Relaxed structures from a DFT study of SiH4 adsorbed on Si-terminated C54-TiSi2(111) precovered with 8.8 Br per nm²

They can include metastable forms and reference structures, such as a clean host or a free molecule. Learned potentials proposed many of the starting structures, and made any amorphous part.

A slab (Br12H4Si49Ti24), relaxed in rev-vdW-DF2 with the first 30 atoms held:
89
Lattice="11.8869 0 0 -3.2621 11.4608 0 0 0 27.5" pbc="T T F"
Si 0.07 2.651 6
Si 6.014 2.651 6
Si 2.945 6.471 6
Si 8.889 6.471 6
Si -0.123 10.292 6
Si 5.82 10.292 6
Si 3.042 1.896 6.934
Si 8.986 1.896 6.934
Si -0.026 5.716 6.934
Si 5.917 5.716 6.934
Si 2.849 9.536 6.934
Si 8.792 9.536 6.934
Ti 5.072 0.384 7.256
Ti 11.016 0.384 7.256
Ti 2.004 4.204 7.256
Ti 7.947 4.204 7.256
Ti -1.065 8.024 7.256
Ti 4.879 8.024 7.256
Ti -0.968 3.448 8.19
Ti 4.975 3.448 8.19
Ti 1.907 7.269 8.19
Ti 7.85 7.269 8.19
Ti -1.162 11.089 8.19
Ti 4.782 11.089 8.19
Si 1.062 1.936 8.512
Si 7.005 1.936 8.512
Si 3.937 5.757 8.512
Si 9.88 5.757 8.512
Si 0.868 9.577 8.512
Si 6.812 9.577 8.512
Si 3.967 1.194 9.435
Si 9.94 1.209 9.439
Si 0.911 5.057 9.407
Si -2.181 8.85 9.407
Si 3.772 8.876 9.412
Si 6.897 5.027 9.455
Si 2.868 3.49 9.692
Si -0.185 7.328 9.708
Si 5.784 7.277 9.702
Si 2.714 11.131 9.704
Si 8.646 11.104 9.7
Si 8.897 3.462 9.774
Si 5.663 10.348 10.481
Si -0.066 2.701 10.598
Si 2.992 6.654 10.557
Si -0.228 10.275 10.573
Si 6.002 2.635 10.658
Si 8.831 6.532 10.765
Ti -1.016 5.009 11.045
Ti 7.677 8.829 10.981
Ti 1.961 1.082 11.11
Ti 7.989 1.151 11.149
Ti 1.805 8.839 11.067
Ti 4.932 4.966 11.152
Si 3.924 2.626 11.85
Ti 4.877 0.275 11.919
Ti 10.983 0.434 11.971
Ti 7.78 4.198 11.962
Si 0.979 6.42 12.015
Ti -1.096 7.995 12.036
Ti 4.808 8.046 11.977
Si -2.266 10.215 11.993
Ti 1.809 3.987 12.094
Si 6.842 6.622 12.139
Si 3.74 10.357 12.125
Si 9.868 2.739 12.186
Si 6.094 10.089 12.812
Si 3.327 5.924 12.908
Si -0.244 10.515 13.149
Br 0.878 1.875 13.406
Si 10.117 4.769 13.442
Si 7.503 1.544 13.547
Br 5.755 4.033 13.609
Si 8.087 5.945 14.082
Br 0.72 7.713 14.095
Br 9.278 7.912 14.379
Br 5.448 0.73 14.475
Br 4.2 7.474 14.536
Br 7.293 10.985 14.631
Br 2.585 4.307 14.684
Br -0.758 10.738 15.425
Br -0.916 4.517 15.527
Br 8.355 2.095 15.565
Br 7.292 5.76 16.174
H 4.433 10.186 16.203
H 2.192 9.358 16.663
Si 3.433 9.911 17.275
H 3.119 11.179 17.992
H 4.005 8.919 18.229
